Formula	Symmetry	Case	Functional	Result
TaOs2In	Fm-3m, cubic	-	AM05	volume 16 Å³ per atom
In2BiSbS6	Pmn21, orthorhombic	-0.75% (100) biaxial strain	HSE06	lowest optical phonon at the zone centre (negative if imaginary) 20.53 cm⁻¹
AlSc4Zr	P4/mmm, tetragonal	-	r²SCAN	density of states within about 0.2 eV of the Fermi level 1.117 states/eV per atom; Drude plasma energy (mean over directions) 2.782 eV; Drude plasma energy (in the basal plane) 3.131 eV; Drude plasma energy (along c) 1.903 eV; resistivity times mean free path, ρλ (mean over directions) 17.07 10⁻¹⁶ Ω m²; resistivity times mean free path, ρλ (in the basal plane) 14.45 10⁻¹⁶ Ω m²
Zr2RhZn	Fm-3m	-	LDA	density of states within about 0.2 eV of the Fermi level 0.983 states/eV per atom; mean Fermi velocity 3.324 10⁵ m/s
CaHOF	R3m, rhombohedral	-0.8% (0001) biaxial strain	r²SCAN	energy relative to the unstrained cell 0.721 meV/atom; mean in-plane stress, positive in tension -1.065 GPa
YIn2GaN4	Pm, monoclinic	-	QSGW	calculated smallest direct gap 2.205 eV
In2Al3As2Sb3	R3m	-	SG4	formation energy -0.1 eV per atom
strontium zincate	R-3m, rhombohedral	-1.2% (0001) biaxial strain	HSE06	strain normal to the (0001) plane 0.578 %
RbLiSO4	F-43m	on the lattice of CsLiSO4	HSE06	calculated band gap 6.6 eV
Al4AsSb3	Amm2, orthorhombic	pressure: 1 GPa	r²SCAN	lattice constant a 4.262 Å; lattice constant b 8.527 Å; lattice constant c 12.05 Å; density 4.159 g/cm³; mean distance to the nearest neighbour 2.563 Å; shortest distance from Al to its first shell of neighbours 2.498 Å
CuAg	P-6m2, hexagonal	-	HSE06	bulk modulus 102 GPa
Sr2HgI4	R-3m, rhombohedral	-	r2SCAN+rVV10	formation energy -1.8 eV per atom